DFT results

Crystal  Case  Theory  Remark  Enthalpy relative to the separated reactants at 298 K [kJ mol⁻¹]
gas-phase AlCl3···Si2H6 adduct formed prior to ligand exchange to AlHCl2 and SiH3SiH2Cl  spin singlet  r2SCAN-D4//ωB97X-D3(BJ)  not checked against measurements  -31.0
intermediate in the homogeneous gas-phase conversion of SiH3N(CH3)2 and HI into SiH3I and HN(CH3)2 via protolysis  multiplicity = 1, with the newly formed H-N bond, the pre-existing Si-N bond and no other reacting bond  PBE0-D3(BJ)//ωB97X-D3(BJ)  not checked against measurements  -46.9
gas-phase MoO2Br2···AlH3 adduct formed prior to ligand exchange to MoH(O)2Br and AlH2Br  spin singlet  r2SCAN-D4//ωB97X-D3(BJ)  not checked against measurements  -86.3
an intermediate of the gas-phase ligand exchange Ni(CH2CHCH2)Cp + BH3 → NiHCp + BH2CH2CHCH2  singlet, with both the old and the new bonds  PBE0-D3(BJ)//ωB97X-D3(BJ)  not checked against measurements  -99.3